Computed values

DD-r²SCANH with spin-orbit coupling predicts that CsLiBeTe₂ (Cmme) has an excess of the smallest direct bandgap over the fundamental bandgap at the DD-r2SCANH level of 0.12 eV. DD-r²SCANH with spin-orbit coupling gives NaLaHgF₆ (P3) an excess of the smallest direct bandgap over the fundamental bandgap at the DD-r2SCANH level of 0.18 eV. DD-r²SCANH with spin-orbit coupling predicts that LaTeCl (P4/nmm) has an excess of the smallest direct bandgap over the fundamental bandgap at the DD-r2SCANH level of 0.00 eV. DD-r²SCANH with spin-orbit coupling predicts that NaAl₃P₂Se₂ (P4̄m2) has an excess of the smallest direct bandgap over the fundamental bandgap at the DD-r2SCANH level of 0.00 eV. DD-r²SCANH with spin-orbit coupling predicts that BiSI (F-43m) has an excess of the smallest direct bandgap over the fundamental bandgap at the DD-r2SCANH level of 0.48 eV. DD-r²SCANH with spin-orbit coupling gives B4SeS3 (R-3m) an excess of the smallest direct bandgap over the fundamental bandgap at the DD-r2SCANH level of 0.10 eV. DD-r²SCANH with spin-orbit coupling gives CsVCl₆ (R3̄m) an excess of the smallest direct bandgap over the fundamental bandgap at the DD-r2SCANH level of 0.10 eV. DD-r²SCANH with spin-orbit coupling predicts that Ba₃Lu₄O₉ (R3) has an excess of the smallest direct bandgap over the fundamental bandgap at the DD-r2SCANH level of 0.00 eV. DD-r²SCANH with spin-orbit coupling predicts that K2NiF4-type Rb₂MgF₄ has an excess of the smallest direct bandgap over the fundamental bandgap at the DD-r2SCANH level of 0.09 eV. DD-r²SCANH with spin-orbit coupling gives Pd₃S₄Br₂ (C2/m) an excess of the smallest direct bandgap over the fundamental bandgap at the DD-r2SCANH level of 0.30 eV. DD-r²SCANH with spin-orbit coupling predicts that Cs₂ZnSiO₄ (Cm) has an excess of the smallest direct bandgap over the fundamental bandgap at the DD-r2SCANH level of 0.04 eV. DD-r²SCANH with spin-orbit coupling gives BaCd(CO₃)₂ (R3̄c) an excess of the smallest direct bandgap over the fundamental bandgap at the DD-r2SCANH level of 0.18 eV. DD-r²SCANH with spin-orbit coupling predicts that KBiF₆ (Fm3̄m) has an excess of the smallest direct bandgap over the fundamental bandgap at the DD-r2SCANH level of 0.13 eV. DD-r²SCANH with spin-orbit coupling predicts that La2S3 (Pnma) has an excess of the smallest direct bandgap over the fundamental bandgap at the DD-r2SCANH level of 0.00 eV. DD-r²SCANH predicts that calcite-type AlBO₃ (R3̄c) has an excess of the smallest direct bandgap over the fundamental bandgap at the DD-r2SCANH level of 0.11 eV. DD-r²SCANH gives SiB₃ (P2/m) an excess of the smallest direct bandgap over the fundamental bandgap at the DD-r2SCANH level of 0.04 eV. DD-r²SCANH with spin-orbit coupling predicts that K₂PdC₂ (P3̄m1) has an excess of the smallest direct bandgap over the fundamental bandgap at the DD-r2SCANH level of 0.03 eV. DD-r²SCANH with spin-orbit coupling gives SrBe₃O₄ (P6̄2c) an excess of the smallest direct bandgap over the fundamental bandgap at the DD-r2SCANH level of 0.00 eV. DD-r²SCANH with spin-orbit coupling predicts that sulvanite-type Cu3TaSe4 (P-43m) has an excess of the smallest direct bandgap over the fundamental bandgap at the DD-r2SCANH level of 0.54 eV. DD-r²SCANH with spin-orbit coupling gives Ba2SrUO6 (R-3) an excess of the smallest direct bandgap over the fundamental bandgap at the DD-r2SCANH level of 0.03 eV. DD-r²SCANH with spin-orbit coupling gives AlRh(BO₃)₂ (R3̄) an excess of the smallest direct bandgap over the fundamental bandgap at the DD-r2SCANH level of 0.15 eV. DD-r²SCANH with spin-orbit coupling predicts that K2SnAs2S6 (P-3) has an excess of the smallest direct bandgap over the fundamental bandgap at the DD-r2SCANH level of 0.29 eV. DD-r²SCANH with spin-orbit coupling predicts that Rb2Pt3Se4 (Fmmm) has an excess of the smallest direct bandgap over the fundamental bandgap at the DD-r2SCANH level of 0.18 eV. DD-r²SCANH gives NaSi (P4̄3n) an excess of the smallest direct bandgap over the fundamental bandgap at the DD-r2SCANH level of 0.03 eV. DD-r²SCANH with spin-orbit coupling gives RbBiF6 (Fm-3m) an excess of the smallest direct bandgap over the fundamental bandgap at the DD-r2SCANH level of 0.23 eV. DD-r²SCANH with spin-orbit coupling predicts that NaBiTi₂O₆ (R3) has an excess of the smallest direct bandgap over the fundamental bandgap at the DD-r2SCANH level of 0.07 eV. DD-r²SCANH with spin-orbit coupling gives rock-salt RbF an excess of the smallest direct bandgap over the fundamental bandgap at the DD-r2SCANH level of 0.20 eV. DD-r²SCANH with spin-orbit coupling predicts that Sr₄OCl₆ (P6₃mc) has an excess of the smallest direct bandgap over the fundamental bandgap at the DD-r2SCANH level of 0.09 eV. DD-r²SCANH with spin-orbit coupling predicts that Cs3LiS2 (P21/m) has an excess of the smallest direct bandgap over the fundamental bandgap at the DD-r2SCANH level of 0.02 eV. DD-r²SCANH with spin-orbit coupling predicts that NaAs (P2₁/c) has an excess of the smallest direct bandgap over the fundamental bandgap at the DD-r2SCANH level of 0.04 eV. DD-r²SCANH with spin-orbit coupling gives K5Se3 (I4/m) an excess of the smallest direct bandgap over the fundamental bandgap at the DD-r2SCANH level of 0.11 eV.